Computed values

| Formula | Symmetry | Case | Functional | Remark | Result |
|---|---|---|---|---|---|
| zinc-blende GaAs | F-43m | H on As's site, charge -2, H relaxed off the site, like an interstitial beside a vacancy, no free-carrier scattering | r2SCAN + T-matrix and Boltzmann transport | this method missed its lab check on dopants that give free carriers; the defect's scattering is probably a little low; may not be converged in the phonon mesh; rough, as an atom is too loosely held to be harmonic | defect density threshold for 10% suppression of κ_ph at T = 300 K 1.5e+18 per cm³; defect density threshold for 50% suppression of κ_ph at T = 300 K 2.3e+19 per cm³ |
| 3C-SiC | - | Cl_C, charge +3, no free-carrier scattering | r2SCAN + T-matrix and Boltzmann transport | this method missed its lab check on dopants that give free carriers; the defect's scattering is probably a little low; may not be converged in the phonon mesh | defect density threshold for 10% suppression of κ_ph at T = 300 K 5.2e+18 per cm³; defect density threshold for 50% suppression of κ_ph at T = 300 K 1.1e+20 per cm³ |
| ZnO | - | B atom occupying a Zn lattice site, q = +1, w/o free-carrier scattering, directional avg. | r2SCAN + T-matrix and Boltzmann transport | this method missed its lab check on dopants that give free carriers; the defect's scattering is probably a little low | defect density threshold for 10% suppression of κ_ph at T = 300 K 2.7e+19 per cm³; defect density threshold for 50% suppression of κ_ph at T = 300 K 3.4e+20 per cm³ |
| beta-Ga2O3 | C2/m, monoclinic | C_O, threefold (two tetrahedral Ga neighbors) O site, neutral, C relaxed off the site, averaged over directions | r2SCAN + T-matrix and Boltzmann transport | this method missed its lab check | defect density threshold for 10% suppression of κ_ph at T = 300 K 8.6e+19 per cm³ |
| diamond (C) | - | Ce_C, neutral | HSE06 (partly with r2SCAN force constants) + T-matrix and Boltzmann transport | the same calculation in r2SCAN missed its lab check; from a small supercell, whose images affect the defect strongly | defect density threshold for 10% suppression of κ_ph at T = 300 K 1.2e+18 per cm³; defect density threshold for 50% suppression of κ_ph at T = 300 K 1.4e+19 per cm³ |
| zinc-blende GaP | F-43m | N on P's site, neutral | HSE06 (partly with r2SCAN force constants) + T-matrix and Boltzmann transport | the same calculation in r2SCAN missed its lab check | defect density threshold for 10% suppression of κ_ph at T = 300 K 2.8e+19 per cm³; defect density threshold for 50% suppression of κ_ph at T = 300 K 4.1e+20 per cm³ |
| zinc-blende AlP | - | H_P, neutral, H relaxed off the site, like an interstitial beside a vacancy | r2SCAN + T-matrix and Boltzmann transport | this method missed its lab check | defect density threshold for 10% suppression of κ_ph at T = 300 K 3.5e+18 per cm³; defect density threshold for 50% suppression of κ_ph at T = 300 K 4.7e+19 per cm³ |
| sapphire (Al2O3) | - | N_O, neutral, 1 unpaired electron, averaged over directions | HSE06 (partly with r2SCAN force constants) + T-matrix and Boltzmann transport | the same calculation in r2SCAN missed its lab check; leaves out scattering by the defect's spin or reorientation | defect density threshold for 10% suppression of κ_ph at T = 300 K 4.7e+20 per cm³ |
| GaInZnO4 | R3m, rhombohedral | P_O, ordered model, (3 Ga + 1 Zn)-coordinated O site, charge -1, no free-carrier scattering, averaged over directions | PBEsol (partly with r2SCAN force constants) + T-matrix and Boltzmann transport | the same calculation in r2SCAN missed its lab check on dopants that give free carriers; the defect's scattering is probably a little low; the real, disordered material conducts heat much less well | defect density threshold for 10% suppression of κ_ph at T = 300 K 1.4e+19 per cm³; defect density threshold for 50% suppression of κ_ph at T = 300 K 3.5e+20 per cm³ |
| wurtzite BeO | P63mc, hexagonal | Li_Be, charge -1, no free-carrier scattering, averaged over directions | PBEsol (partly with r2SCAN force constants) + T-matrix and Boltzmann transport | the same calculation in r2SCAN missed its lab check on dopants that give free carriers; the defect's scattering is probably a little low | defect density threshold for 10% suppression of κ_ph at T = 300 K 1.8e+19 per cm³; defect density threshold for 50% suppression of κ_ph at T = 300 K 2.4e+20 per cm³ |
| 2H-AlN | - | Cl_i, charge +1, no free-carrier scattering, averaged over directions | r2SCAN + T-matrix and Boltzmann transport | this method missed its lab check on dopants that give free carriers; the defect's scattering is probably a little low | defect density threshold for 10% suppression of κ_ph at T = 300 K 3.9e+18 per cm³; defect density threshold for 50% suppression of κ_ph at T = 300 K 5.7e+19 per cm³ |
| β-Si3N4 | - | Pt_Si, charge -4, Pt relaxed off the site, no free-carrier scattering, averaged over directions | HSE06 (partly with r2SCAN force constants) + T-matrix and Boltzmann transport | the same calculation in r2SCAN missed its lab check on dopants that give free carriers; the defect's scattering is probably a little low; this method makes the pure crystal's conductivity far too high; a defect's relative effect may be much too large | defect density threshold for 10% suppression of κ_ph at T = 300 K 1.2e+18 per cm³; defect density threshold for 50% suppression of κ_ph at T = 300 K 1.7e+19 per cm³ |
| diamond-cubic Ge | Fd-3m | interstitial Na, charge +1, no free-carrier scattering | PBEsol (partly with r2SCAN force constants) + T-matrix and Boltzmann transport | the same calculation in r2SCAN missed its lab check on dopants that give free carriers; the host's gap nearly or wholly closes in this functional | defect density threshold for 10% suppression of κ_ph at T = 300 K 3.6e+19 per cm³; defect density threshold for 50% suppression of κ_ph at T = 300 K 9.4e+20 per cm³ |
| BN | F-43m, cubic | Cr_B, charge +1, 2 unpaired electrons, no free-carrier scattering | PBEsol (partly with r2SCAN force constants) + T-matrix and Boltzmann transport | the same calculation in r2SCAN missed its lab check on dopants that give free carriers; the defect's scattering is probably a little low; leaves out scattering by the defect's spin or reorientation; from a small supercell, whose images affect the defect strongly | defect density threshold for 10% suppression of κ_ph at T = 300 K 3.3e+18 per cm³; defect density threshold for 50% suppression of κ_ph at T = 300 K 6.5e+19 per cm³ |
| zinc-blende InP | - | Mg_i, charge +2, no free-carrier scattering | r2SCAN + T-matrix and Boltzmann transport | this method missed its lab check on dopants that give free carriers; the defect's scattering is probably a little low | defect density threshold for 10% suppression of κ_ph at T = 300 K 6e+18 per cm³; defect density threshold for 50% suppression of κ_ph at T = 300 K 8.6e+19 per cm³ |
| diamond cubic Si | - | Al_Si, charge -1, no free-carrier scattering | PBEsol (partly with r2SCAN force constants) + T-matrix and Boltzmann transport | the same calculation in r2SCAN missed its lab check on dopants that give free carriers | defect density threshold for 10% suppression of κ_ph at T = 300 K 4.3e+19 per cm³ |
| zinc-blende BP | F-43m | interstitial Si, neutral | PBEsol (partly with r2SCAN force constants) + T-matrix and Boltzmann transport | the same calculation in r2SCAN missed its lab check; from a small supercell, whose images affect the defect strongly | defect density threshold for 10% suppression of κ_ph at T = 300 K 1.8e+18 per cm³; defect density threshold for 50% suppression of κ_ph at T = 300 K 3.5e+19 per cm³ |
| cubic AlAs | - | W_Al, charge +1, 2 unpaired electrons, no free-carrier scattering | r2SCAN + T-matrix and Boltzmann transport | this method missed its lab check on dopants that give free carriers; the defect's scattering is probably a little low; leaves out scattering by the defect's spin or reorientation | defect density threshold for 10% suppression of κ_ph at T = 300 K 1.9e+18 per cm³; defect density threshold for 50% suppression of κ_ph at T = 300 K 3e+19 per cm³ |
| cubic BAs | F-43m, cubic | Cr_B, charge +1, 2 unpaired electrons, no free-carrier scattering | r2SCAN + T-matrix and Boltzmann transport | this method missed its lab check on dopants that give free carriers; leaves out scattering by the defect's spin or reorientation | defect density threshold for 10% suppression of κ_ph at T = 300 K 3.9e+17 per cm³; defect density threshold for 50% suppression of κ_ph at T = 300 K 4.2e+18 per cm³ |
| rock-salt MgO | - | B_Mg, charge -1, B relaxed off the site, no free-carrier scattering | HSE06 (partly with r2SCAN force constants) + T-matrix and Boltzmann transport | the same calculation in r2SCAN missed its lab check on dopants that give free carriers; the defect's scattering is probably a little low | defect density threshold for 10% suppression of κ_ph at T = 300 K 1.8e+19 per cm³; defect density threshold for 50% suppression of κ_ph at T = 300 K 2.7e+20 per cm³ |